{"compound": "aqueous [Zn(HS)(H2O)4]⁺", "system": "distorted trigonal bipyramidal, singlet; ligand, in any protonation state: sulfide", "method": "ωB97M-V/SMD//B3LYP-D4 with no outer waters", "Wiberg bond order from Zn to HS": 0.39, "lowest Zn–O(H2O) WBI": 0.08, "maximum zinc–water bond order (Wiberg)": 0.11}